First-principles data

With PET-MAD-S 1.6 (machine-learned potential), we obtain for Cu2LaP2 (#129) a lowest optical-branch frequency at the BZ center (negative for an imaginary mode) of 53.37 1/cm.

Calculations on CaSn2S3 (I4/mmm) with PBEsol yield a lowest optical-branch frequency at the BZ center (negative for an imaginary mode) of 53.91 1/cm.

With PBEsol, we obtain for NbGaF6 (Fm-3m) a lowest optical-branch frequency at the BZ center (negative for an imaginary mode) of -29.44 1/cm, an average high-frequency dielectric constant of 2.220, an isotropically averaged refractive index n(λ → ∞) of 1.490 and a linear birefringence (e-ray index minus o-ray index) of 0.000.

With EAM (force field), we obtain for Al5Cu2Ni3 (#65) (remark: doubtful: it relaxed to a cell whose proportions differ from the given one's by over 8%) a lowest optical-branch frequency at the BZ center (negative for an imaginary mode) of -88.79 1/cm.

With PET-OMAD-S (machine-learned potential), we obtain for ZrTa2Nb3 (P4/mmm) a lowest optical-branch frequency at the BZ center (negative for an imaginary mode) of 49.85 1/cm.

Calculations on CoFe5Mn2 (#160) with MEAM (force field) yield a lowest optical-branch frequency at the BZ center (negative for an imaginary mode) of 40.61 1/cm.

With r2SCAN, we obtain for BaGa3Mg (#119) a lowest optical-branch frequency at the BZ center (negative for an imaginary mode) of 82.38 1/cm.

With SevenNet-l3i5 (machine-learned potential), we obtain for GeSc3Te2 (#70) a lowest optical-branch frequency at the BZ center (negative for an imaginary mode) of 47.01 1/cm.

With SevenNet-l3i5 (machine-learned potential), we obtain for Cr8N (#136) a lowest optical-branch frequency at the BZ center (negative for an imaginary mode) of 67.98 1/cm.

Calculations on CoNi2Si4Ti2 (#156) with SevenNet-0 (machine-learned potential) yield a lowest optical-branch frequency at the BZ center (negative for an imaginary mode) of 57.84 1/cm.

With PBEsol, we obtain for AuCa2Mg (#123) a lowest optical-branch frequency at the BZ center (negative for an imaginary mode) of 96.16 1/cm.

With PBEsol, we obtain for ordered Cs0.5Li0.5I (#129) a lowest optical-branch frequency at the BZ center (negative for an imaginary mode) of 20.23 1/cm.

Calculations on WRh2 (I41/amd) with PET-MAD-S 1.6 (machine-learned potential) yield a lowest optical-branch frequency at the BZ center (negative for an imaginary mode) of 85.67 1/cm.

With PET-OMat-S (machine-learned potential), we obtain for Al8Ir2Rh (#71) a lowest optical-branch frequency at the BZ center (negative for an imaginary mode) of 64.36 1/cm.

With PET-MAD-S 1.6 (machine-learned potential), we obtain for PdRuSc2 (#123) a lowest optical-branch frequency at the BZ center (negative for an imaginary mode) of 123.7 1/cm.

With PET-OMat-S (machine-learned potential), we obtain for CoMoNi2 (#139) a lowest optical-branch frequency at the BZ center (negative for an imaginary mode) of 170.5 1/cm.